First-principles data

## InGa₃Al₂N₆ (C2)
DFT (PBEsol) results
volume: 11.7 Å³ per atom

## HfGeO₄ (P4/nbm)
DFT (PBEsol) results
lowest optical phonon at the zone centre (negative if imaginary): 124.0 cm⁻¹

## Sc3RuAl3Sn2 (P-62m), (10-10) surface, 6.0 Å film
HISS results
work function: 4.03 eV

## Sc₆Al₂O (Fm3̄m), N(O), 1 in 4
DFT (PBEsol) results
substitution energy: 1.97 eV

## Y2Pt2In3 (C2/m), (001) surface, 6.8 Å film
HISS results
remark: doubtful: it includes the strain energy of another functional's geometry
surface energy: 1.16 J/m²

## Mn₂SSe₂ (R3̄m)
rVV10 results
formation energy: -0.45 eV per atom

## Hf₆IrSb₂ (P31m), neutral V(Hf) (14-fold site), 27-atom cell, from the pure elements
r2SCAN+D3(BJ) results
formation energy: 2.96 eV

## SrRh₂Zn (R3̄m)
DFT (PBEsol) results
elastic constant C13: 16.02 GPa
elastic constant C33: 116.1 GPa
elastic constant C44: 9.39 GPa
Poisson's ratio (Hill average): 0.324

## (010) Ag₂SnSe₃ surface (Imm2), 12.6 Å film
hybrid DFT (HSE06) results
remark: doubtful: it includes the strain energy of another functional's geometry
surface energy: 0.15 J/m²

## Y₂Sc₆O (Fm3̄m), Ti(Y), 1 in 8
DFT (r2SCAN) results
density of states within about 0.4 eV of the Fermi level: 1.443 states/eV per atom

## (110) AuCu₂Zn surface (Pmm2), 6.5 Å film
vdW-DF-C09 results
remark: doubtful
density of states within about 0.2 eV of the Fermi level: 0.368 states/eV per atom

## HgO (P3221), Au substituting for Hg, 1 in 12
rVV10 results
net spin moment of the cell: 1 μB
largest spin moment on one atom: 0.284 μB